MoNbW6 [#123] was studied in PBEsol+SOC, where its ρ (I ∥ a) at 300 K equals 6.5 uOhm cm and its c-axis resistivity at 300 K equals 6.6 uOhm cm. Within r²SCAN+rVV10, C6H8MnN2O4S [Cmcm] (remark: has imaginary modes; without LO-TO splitting) is found to have a highest-frequency Γ mode without LO–TO splitting of 3511 cm-1.